First-principles data

FeRh4AgGa2 (space group P4/mmm, no. 123) was studied in PBEsol, where its lattice parameter a equals 4.212 angstrom, its c equals 6.195 angstrom, its calculated density equals 10.80 g/cm^3 and its mean NN distance equals 2.588 angstrom.

Within HSE06, In4NPBi2 (space group P3m1) is found to have an electronic density of states near the Fermi level (within about 0.2 eV) of 0.317 states/eV per atom.

Within evGW@r2SCAN, Ba4AsTe2I (space group I4/mmm, no. 139) (at the lattice parameters of Ba4SbTe2I) is found to have a calculated energy band gap of 2.04 eV.

Within MACE-MPA-0 (machine-learned potential), SnCd2STe2 (space group C2/m, no. 12) is found to have an enthalpy of formation of -0.34 eV atom⁻¹.

PdAuAl2 (space group P-3m1, no. 164) was studied in PBEsol, where its calculated energy band gap equals 0.00 eV.

Fe6GaMg (space group P4/mmm) was studied in HSE06 (remark: doubtful: it relaxed to a cell whose proportions differ from the given one's by over 8%), where its enthalpy of formation equals 0.03 eV atom⁻¹.

Pb3SnSeSTe2 (space group Pm, no. 6) (ordered Pm structure with 20% unlike-atom pairs) was studied in Hartree-Fock (remark: doubtful: it includes the strain energy of another functional's geometry), where its configurational energy relative to the ordered Pm structure containing 40% unlike pairs equals 9.698 meV/atom.

Sb3AsS6 (space group P21/m, no. 11) was studied in PET-OMat-S (machine-learned potential) (remark: doubtful: it includes the strain energy of another functional's geometry), where its enthalpy of formation equals -0.17 eV atom⁻¹.